Calculated properties

- HgTe6 [C2], temperature: 300, bands: hse06, carriers: holes, doping: 19: AMSET without the carriers' screening of phonons (r2SCAN's bands fitted to HSE06's, with spin-orbit coupling) rate at which polar phonons scatter holes in the pure crystal at 300 K 31.9 per ps, Seebeck coefficient with 10¹⁹ holes per cm³ at 300 K by AMSET 311 μV/K
- Be2GeN4Si [I-4], temperature: 300, bands: hse06, carriers: holes, doping: 19: AMSET (r2SCAN's bands fitted to HSE06's, with spin-orbit coupling) rate at which polar phonons scatter holes in the pure crystal at 300 K 8.0 per ps, mobility with 10¹⁹ holes per cm³ at 300 K by AMSET 40 cm²/(V s), conductivity with 10¹⁹ holes per cm³ at 300 K by AMSET 65 S/cm, Seebeck coefficient with 10¹⁹ holes per cm³ at 300 K by AMSET 399 μV/K, ratio of the best axis's peak power factor with holes at 300 K by AMSET to the worst axis's at that doping 1.2
- AuAsTe [C2/c], temperature: 300, bands: hse06, carriers: holes, doping: 19: AMSET without the carriers' screening of phonons (r2SCAN's bands fitted to HSE06's, with spin-orbit coupling) rate at which polar phonons scatter holes in the pure crystal at 300 K 2.9 per ps, Seebeck coefficient with 10¹⁹ holes per cm³ at 300 K by AMSET 284 μV/K
- InGaN2 [I-42d], temperature: 300, bands: hse06, carriers: holes, doping: 19: AMSET without the carriers' screening of phonons (r2SCAN's bands fitted to HSE06's, with spin-orbit coupling) rate at which polar phonons scatter holes in the pure crystal at 300 K 13.7 per ps, Seebeck coefficient with 10¹⁹ holes per cm³ at 300 K by AMSET 365 μV/K
- InAlP2 [I-42d], temperature: 300, bands: hse06, carriers: holes, doping: 19: AMSET without the carriers' screening of phonons (r2SCAN's bands fitted to HSE06's, with spin-orbit coupling) rate at which polar phonons scatter holes in the pure crystal at 300 K 23.3 per ps, Seebeck coefficient with 10¹⁹ holes per cm³ at 300 K by AMSET 322 μV/K
- NaBaCdBi [F-43m], temperature: 300, bands: hse06, carriers: holes, doping: 19: AMSET without the carriers' screening of phonons (r2SCAN's bands fitted to HSE06's, with spin-orbit coupling) rate at which polar phonons scatter holes in the pure crystal at 300 K 27.1 per ps, Seebeck coefficient with 10¹⁹ holes per cm³ at 300 K by AMSET 341 μV/K
- chalcopyrite GaInP2, temperature: 300, bands: hse06, carriers: holes, doping: 19: AMSET without the carriers' screening of phonons (r2SCAN's bands fitted to HSE06's, without spin-orbit coupling) rate at which polar phonons scatter holes in the pure crystal at 300 K 18.7 per ps, Seebeck coefficient with 10¹⁹ holes per cm³ at 300 K by AMSET 331 μV/K
- orthorhombic BeN2Si [Pna21], temperature: 300, bands: hse06, carriers: holes, doping: 19: AMSET (r2SCAN's bands fitted to HSE06's, with spin-orbit coupling) rate at which polar phonons scatter holes in the pure crystal at 300 K 6.0 per ps, Seebeck coefficient with 10¹⁹ holes per cm³ at 300 K by AMSET 436 μV/K
- BeGeN2 [I-42d], temperature: 300, bands: hse06, carriers: holes, doping: 19: AMSET (r2SCAN's bands fitted to HSE06's, with spin-orbit coupling) rate at which polar phonons scatter holes in the pure crystal at 300 K 8.5 per ps, mobility with 10¹⁹ holes per cm³ at 300 K by AMSET 42 cm²/(V s), conductivity with 10¹⁹ holes per cm³ at 300 K by AMSET 68 S/cm, Seebeck coefficient with 10¹⁹ holes per cm³ at 300 K by AMSET 384 μV/K, ratio of the best axis's peak power factor with holes at 300 K by AMSET to the worst axis's at that doping 1.1
- CuInTe2 [I-42d], temperature: 300, bands: hse06, carriers: holes, doping: 19: AMSET without the carriers' screening of phonons (r2SCAN's bands fitted to HSE06's, with spin-orbit coupling) rate at which polar phonons scatter holes in the pure crystal at 300 K 19.5 per ps, Seebeck coefficient with 10¹⁹ holes per cm³ at 300 K by AMSET 253 μV/K